| Crystal | Symmetry | Case | Functional | avg. NN distance rNN [Å] | Vertical distance between the film's topmost and bottommost nuclei [Å] | Smallest interatomic separation [Å] |
|---|---|---|---|---|---|---|
| TaPd | P4/mmm | (101) surface, 11.5 Å film | DFT-r2SCAN | 2.766 | 9.194 | 2.756 |
| Tb2BiO2 | #139 | (100)-oriented surface, 7.7 Å film | DFT-PBEsol | 2.359 | 5.884 | 2.112 |
| VSnO4 | I41md | (110) surface, 13.9 Å film | DFT-r2SCAN | 1.902 | 13.46 | 1.735 |
| heazlewoodite-type nickel subselenide | - | (0001)-oriented surface, 4.7 Å film | DFT-r2SCAN | 2.331 | 3.754 | 2.326 |